Calculations on Pb substituting for In in a sheet of InGaTe2 (1 in 9) with r2SCAN+rVV10 (remark: doubtful) yield a conduction band minimum below the vacuum level of 4.4 eV.